{"formula": "single gas-phase pair of neutral Fe and Rb atoms", "case": "lowest-lying state found, central collision (b = 0), energy in the centre-of-mass frame", "xc": "scalar-relativistic PBE0", "remark": "not checked against measurements", "r_min(E = 1000 eV) [Å]": 0.578, "r_min(E = 3000 eV) [Å]": 0.3997}
{"formula": "gaseous BH2(tBu)", "case": "name: (tert-butyl)borane", "xc": "ωB97M-V//ωB97X-D3(BJ)", "contribution of carbon 2p atomic orbitals to the molecular orbital that loses an electron on vertical ionization [%]": 54, "contribution of hydrogen 1s atomic orbitals to the molecular orbital that loses an electron on vertical ionization [%]": 23, "contribution of boron 2p atomic orbitals to the molecular orbital that loses an electron on vertical ionization [%]": 19, "root-mean-square orbital radius r_rms of the electron removed by vertical ionization [Å]": 1.8}
{"formula": "the aqueous reaction H2SO4 + W(O)2(OH)(OW(O)2(OH)) → W(O)2(OH)(OS(O)2(OH)) + W(O)2(OH)2", "case": "undissociated molecules at 1 mol/L in pure water, no explicit solvent", "xc": "r2SCAN-D4/SMD//B3LYP-D4", "remark": "checked against only a few measurements", "free-energy change ΔG from reactants to products at 25 °C [kJ/mol]": 27.9}
{"formula": "AlN (wurtzite), Mg content 6.25% and Mo content 2.08% of cation sites", "case": "zero stress, one Al₄₄Mg₃MoN₄₈ special quasirandom structure (SQS)", "xc": "r²SCAN", "remark": "the same calculation in HSE06 missed its lab check", "computed band gap (counting any defect levels) [eV]": 1.49}